At the LAK on r²SCAN geometries level, an In atom (neighbours O at 2.09, 2.17, 2.18, 2.21, 2.34 and 2.54 Å; nearest metal Zn at 3.07 Å; 3.59 Å from the defect) at an O vacancy (charge +2; the missing O was bonded to 2 In and 2 Zn; nearest metals In at 2.4 Å, Zn at 2.7 Å, In at 2.8 Å, Zn at 3.2 Å and In at 3.6 Å) in amorphous In-Ga-Zn oxide (In:Ga:Zn = 2:1:2) (remark: such values missed their lab check, which had only other elements; a learned potential made the glass; includes a lasting rearrangement of the glass) shows a ¹¹⁵In quadrupole coupling C_Q (eQV_zz/h) of 280 MHz and a ηQ of 0.71.
At the transition-state theory on RPBE//r²SCAN+rVV10 level, the ligand transfer F* + HCOOH → HCOO* + HF, which hands HCOO to a top Ga atom (originally bonded to 3 F and 2 O) on fluorinated (010)-oriented beta-phase Ga2O3, fluorine areal density 11.6×10¹⁴ cm⁻² (simulation cell with a 1.37 nm² cross-section parallel to the surface) (remark: r2SCAN+rVV10 missed its lab check on barriers; a lower path may exist; the barrier may be largely the molecule's release from another site; the saddle may be that of another motion; the surface is metastable, as it has a lower form) shows a log10 r (r in s⁻¹ per free site) from the gas phase at 1 Torr, 350 °C of -2.2, a log10 k (k in s⁻¹) at 150 °C, starting from the adsorbed state of 2.2, a log10 k (k in s⁻¹) at 250 °C, starting from the adsorbed state of 4.2 and a log10 k (k in s⁻¹) at 350 °C, starting from the adsorbed state of 5.6.
At the harmonic transition-state theory on rev-vdW-DF2 level, the decomposition of CHNH* into CNH* and H* over the Mo/Si-terminated (110) facet of MoSi2 in its tetragonal phase (remark: this method missed its lab check on barriers; a much lower path may exist) shows a 200 °C forward rate constant, log10(k/s⁻¹) of 0.0, a 300 °C forward rate constant, log10(k/s⁻¹) of 2.8, a 400 °C forward rate constant, log10(k/s⁻¹) of 4.7 and a log10 of the site-normalized backward rate constant in s⁻¹ at unit coverages, 300 °C of 8.7.
At the r²SCAN on r²SCAN+rVV10 geometries level, a surface Ru atom (bonded to H and 9 Ru; level with the adsorbate-free surface's top heavy atom; one of 2 alike) beside the adsorbed product of the step NH2* → NH* + H* (earlier: NH2 is adsorbed alone) on pristine Ru(0001) (at a coverage of 0.99/nm²) (remark: the product may have lower forms) shows a Bader charge on Ru in the ground state of 0.01 e and a q_Bader(Ru) with the core hole (hole charge included) of -0.27 e.
According to PBE0-D3(BJ)/SMD//B3LYP-D4 with no outer waters, the aqueous conversion of [Fe(C2O4)(H2O)4] (octahedral, quintet, ligand bound by 2 carboxyl O) to [Fe(C2O4)(H2O)3] (trigonal bipyramidal, quintet, ligand bound by 2 carboxyl O) (balanced by liquid water; ligand, in any protonation state: oxalate) (remark: not checked against measurements) has a standard ΔG at 25 °C of 8.3 kJ/mol.
According to rev-vdW-DF2, Co(CH3NC(CH3)NCH2)/CoSi2(110) (Co/Si-terminated) has a net atoms-in-molecules (AIM) charge of the adsorbate of -1.30 e, a change in work function due to adsorption of one adsorbate per 1.21 nm² of -1.20 eV and a highest-frequency harmonic mode of the adsorbate of 3075 cm^-1.
According to r2SCAN meta-GGA, an O atom (bonded to 1 Ga and 3 Zn; to 1 Ga and 2 Zn without the defect; 2.63 Å from the defect) at interstitial H (charge -1; as H on metal; nearest metals Zn at 1.6 Å, Zn at 1.7 Å, Ga at 2.3 Å, Zn at 2.8 Å and In at 3.1 Å) in amorphous indium gallium zinc oxide with an atomic ratio of In:Ga:Zn = 1:3:6 (remark: not checked against measurements; a learned potential made the glass; usually not the lowest form at this charge; without the cell's charged background, about 0.2 eV higher per unit of positive charge; with the core hole its sign may differ) has an initial-state O 1s core-level shift (CLS) from the mean O binding energy in the defect-free film of -0.45 eV and an initial-state chemical shift of the O 1s XPS binding energy from the same atom's defect-free value of -0.23 eV.
According to vdW-DF2, atomic H adsorbed on TiN(111), with a full layer of F in the places of the next N (surface coverage 1.08 /nm²) (remark: not checked against measurements; an idealized termination; a bond of the surface opens) has a binding energy to the surface (negative if bound) of -1.46 eV and an adsorption energy with respect to 1/2 H2(g) of 0.99 eV.
According to transition-state theory on PBEsol with r²SCAN+rVV10's prefactor, a gold adatom on silver (111) (remark: the same calculation in r2SCAN+rVV10 missed its lab check on barriers; only a scale, as the barrier is under 3 kT) has a k_hop per path along the easiest direction (T = 100 °C) of 7.5e+10 s⁻¹, a k_hop per path along the easiest direction (T = 250 °C) of 1.7e+11 s⁻¹ and a k_hop per path along the easiest direction (T = 400 °C) of 2.6e+11 s⁻¹.
According to ωB97X-D3(BJ), the gas-phase reaction CH3CH2OH + cyclo[OSiH2OSiH2] → CH3CH2OSiH2OSiH2OH (second reactant: a molecular model of a siloxane ring of two Si; surface modeled: silica) has a S(TS) − S(separated reactants) at 298 K and 1 bar on the singlet spin surface of -164.8 J/(mol K) and a zero-point energy correction to the activation enthalpy from separated reactants (singlet pathway) of 1.5 kJ/mol.
At the HSE06-D3(BJ)//r²SCAN+rVV10 with a ωB97M-V cluster correction level, the etch step (*O)3Hf(OH) + HCl(g) → (*O)3HfCl + H2O(g) (HCl replacing OH; Hf in place of the reacting Si atom) on α-cristobalite SiO2(101) with 4.9 single silanols per nm² (1.63 nm² cell) (remark: r2SCAN+rVV10 missed its lab check on barriers; a higher saddle may lie on the way; the saddle covers only a later part of the step) shows an E_act (measured from the beginning of the reaction pathway) of 0.60 eV, a transition-state energy relative to the separated reactants of -0.91 eV and a max(E_later − E_earlier) over all pairs of states on the reaction pathway, desorption included of 1.10 eV.
At the r²SCAN+rVV10 level, w-GaN:Y with Y at 8.33% of cation sites ((0001) film, +3% biaxial strain, Ga44Y4N48 SQS cell, homogeneous polarization switching via the h-BN-like structure) shows a transition-state volume per cation of 22.99 Å^3, a ratio of lattice constants c/a at the transition state of 1.440 and a calculated energy gap (at the transition state) of 1.9 eV.
According to HSE06 on r²SCAN geometries, SnO2 (tetragonal, P42/mnm) with 2.08% H occupancy of the O site (1.1×10²¹ cm⁻³) (neutral dopants arranged periodically, fixed undoped r2SCAN cell, without spin-orbit interaction) (remark: not checked against measurements) has an electron Fermi energy (EF − Ec) from the unperturbed host band structure at the same carrier concentration of 1.317 eV and a rigid-band DOS at EF of the host at the same n-type carrier concentration of 1.7e+21 per eV per cm³.
According to B3LYP-D4/C-PCM, the second transition state in the aqueous cleavage of the Si-N bond of SiF2-NH in the ring SiF2NH(SiH2NH)2 (a cluster model of silicon nitride) by HF with H3O⁺ (3 further explicit waters, etchant at 1 mol/L, its parts already together, associative path; at this point: 2 H transfers) has a Si-N bond distance (bond to the leaving group) of 1.805 Å and an imaginary frequency (absolute value) of 945 cm^-1.
According to r2SCAN meta-GGA, polar orthorhombic (Pca21) ZrO2 with Ge on 6.25% of the cation sites (clamped to the polar phase's (001) plane at +1% biaxial strain, in its own lowest orientation, one quasi-random Zr30Ge2O64 cell) (remark: not checked against measurements) has a ΔE relative to the polar Pca2_1 film of -4.3 meV per formula unit.
According to r²SCAN+rVV10, a shorted FeCAP made of (001)-oriented Pca21 Hf0.5Zr0.5O2 and Mo(110) electrodes (8 cation planes thick, ordered alloy, bcc Mo strained to fit the film, abrupt single-domain model, polarization counted from cubic fluorite, polarized from bottom to top, with one O moved from the film's outermost layer into the electrode at the top interface, one per 79 Å², neutral cell) (remark: not checked against measurements; an unfinished lab check has two electrodes in the wrong order) has an energy change on moving that oxygen atom into the electrode of 2.56 eV.
At the r2SCAN meta-GGA level, an O vacancy neighboring a N-for-O substitution in ordered Hf0.5Zr0.5O2 [Pc] (polar orthorhombic phase, Hf and Zr in alternate (001) planes, charge +3, at a 3-fold site of O, C1 symmetry, local vibrational mode: the only one, mainly a stretch of O-N) (remark: its lab check passed, but had no case like this; may lie within the host's longitudinal optical band) shows an ω_harm of 830 cm^-1, a localised-mode wavenumber in the harmonic approximation for ¹⁵N rather than ¹⁴N on the defect's N site of 816 cm^-1 and a harmonic frequency ω with an O atom 1.51 Å away from the defect's N labeled as ¹⁸O instead of ¹⁶O of 813 cm^-1.
According to HSE06 ΔSCF on r²SCAN geometries, a Ga atom (neighbours O at 1.80, 1.82 and 1.87 Å; H at 1.69 Å; nearest metal Zn at 3.08 Å; 1.69 Å from the defect) at an O vacancy holding two H (charge +2; as one H on metal and a hydroxyl; the missing O was bonded to 2 Ga and 1 Zn; nearest metals Ga at 1.8 Å, Ga at 1.9 Å, Zn at 2.3 Å, Zn at 2.7 Å and Zn at 3.6 Å) in amorphous GaZnO_x (Ga/Zn = 1/2) (remark: not checked against measurements; a learned potential made the glass; without the cell's charged background, about 0.2 eV higher per unit of positive charge) has a Ga 2p BE shift vs. mean Ga BE of the defect-free film of 1.04 eV.
According to optB86b-vdW on r²SCAN geometries, a Ni-for-N substitution in hafnium mononitride (HfN) [Fm-3m] (remark: not checked against measurements) has a defect formation energy of dissolved Ni, chemical potentials set by bulk Ni and N2 of 4.87 eV.
At the transition-state theory on RPBE//r²SCAN+rVV10 level, the reaction H2O(g) → OH* + H* (dissociative adsorption; OH goes to the Si atom and H to the Ge atom) at the two atoms of one dimer (bare Si and bare Ge) on 2×1-reconstructed clean Si(001) (cell cross-section 2.36 nm² parallel to the surface) (remark: r2SCAN+rVV10 missed its lab check on barriers) shows a log10 k (s⁻¹) for barrier crossing from the adsorbed state, 800 °C of 10.4.
At the r²SCAN+rVV10 level, the reaction Al-N + HBr → Al-Br + H-N of one molecule with one Al-N bond in AlN in non-crystalline form (lowest obtained in a survey of bonds of the same type) (remark: this method missed its lab check on reaction energies; a learned potential made the glass; the search is unsure in glasses with a metal; the attacked bond doesn't fully break) shows an energy of reaction from the separated gas molecule and glass, negative when energetically favored of -0.79 eV.
At the RPBE//rev-vdW-DF2 level, Mo(CH3C(O)CC(CH3)O)(acac)(ads) → Mo(acac)(ads) + CH3C(O)CC(CH3)O(ads) on Mo(110) (acac: acetylacetonate) (remark: the barrier may be too low, as DFT didn't follow the whole path; the barrier may be far too high, as the path may not begin at the reactant's lowest pose; DFT didn't follow the whole path) shows a forward activation barrier from the adsorbed reactant of 1.63 eV.
At the rev-vdW-DF2 level, Ta_Mo–H_ad complex in free-standing monolayer 2H-MoS2 (remark: the same atoms are lower as another defect; not checked against measurements) shows a binding energy Eb (isolated defects minus complex) for neutral defects of 1.46 eV.
At the harmonic transition-state theory on RPBE//rev-vdW-DF2 level, the reaction CH2C(O)NC* → CH2CO* + CN* on Ni(111) shows a 200 °C forward rate constant, log10(k/s⁻¹) of 9.7, a 300 °C forward rate constant, log10(k/s⁻¹) of 10.5, a 400 °C forward rate constant, log10(k/s⁻¹) of 11.0 and a log10 of the site-normalized backward rate constant in s⁻¹ at unit coverages, 300 °C of 8.7.
At the rev-vdW-DF2 level, single Ir atom on freestanding 1H-NbS2 monolayer with one S vacancy in the top S layer (remark: not checked against measurements; from below, a trap on the path costs more to leave) shows a crossing barrier from the upper face to the lower face, with the landed adatom as initial state of 1.82 eV and an activation energy for passing through the sheet from below, starting from the landing site of 0.97 eV.
According to r2SCAN meta-GGA, wurtzite AlN with Sc on 50% of the cation sites ((0001) film at +2% biaxial strain, one quasi-random Al24Sc24N48 cell) (remark: not checked against measurements) has a static dielectric constant perpendicular to c at fixed strain of 10.66 and an ε∥(0) for E ∥ c at fixed strain of 23.27.
At the a collision-limit estimate on CCSD(T)//PBE0-D3(BJ) level, the gas-phase reaction Se(OH) → Se + OH (remark: not checked against measurements) shows a log10(k∞,max/s⁻¹) at 200 °C of -13.6, a log10(k∞,max/s⁻¹) at 300 °C of -8.5 and a log10(k∞,max/s⁻¹) at 400 °C of -4.9.
According to HSE06 hybrid DFT, the N-for-O substitution in amorphous In-Zn oxide with 2 In to every 1 Zn (at an O site originally bonded to Zn at 1.87 Å, In at 2.04 Å, Zn at 2.05 Å) (remark: a learned potential made the glass; not checked against measurements, and a related check on crystals missed; a single hole may be bound too weakly; one site in one model) has a (+/0) thermodynamic transition level below the conduction band edge of 0.26 eV, a (0/−) thermodynamic transition level below the conduction band edge of 0.07 eV, a (+/0) thermodynamic transition level above the valence band edge of 1.58 eV and a (0/−) thermodynamic transition level above the valence band edge of 1.76 eV.
According to rev-vdW-DF2, Ta(NH)I2(ads) → TaNI2(ads) + H(ads) on ε-TaN(10-11) (N termination) has a TS N···H distance (bond cleavage) of 1.37 Å, an imaginary frequency of the transition state (magnitude, rigid slab) of 1626 cm^-1, a net adsorbate charge at the transition state from Bader analysis of -0.55 e and a ΔE_ZPE‡ for the forward reaction of -0.13 eV.
According to RPBE, Ru on the Al site at the (112)[1-10] symmetric tilt grain boundary in θ-CuAl2 (1 solute atom per 0.83 nm²) (remark: not checked against measurements; a lower, rearranged form isn't counted; the fracture surfaces are metastable) has a ΔW_sep per solute atom (Rice-Wang), as-cleaved solute site, negative for embrittlement of 0.93 eV.
According to r²SCAN+rVV10, a TiC(001)/P4mm-BaTiO3(001)/TiC(001) capacitor under short-circuit boundary conditions (16 cation planes thick, ending in TiO2 below and BaO above, rock-salt TiC strained to fit the film, abrupt single-domain model, polarized toward the top interface) (remark: the same calculation in HSE06 missed its lab check; the electrode is strained by up to 8.2%) has an n-type SBH (polarization away from the interface) of 0.71 eV, a Φn (P pointing toward the interface) of 0.36 eV, a p-type Schottky barrier with polarisation pointing away from the interface of 1.51 eV and a hole barrier Φh at the interface with positive bound polarization charge of 1.86 eV.
At the rev-vdW-DF2 level, an antiparallel bilayer of GaS in AbbA BaaB stacking (sites lettered from the bottom, anions in capitals) (remark: not checked against measurements) shows a calculated energy gap of 2.1 eV.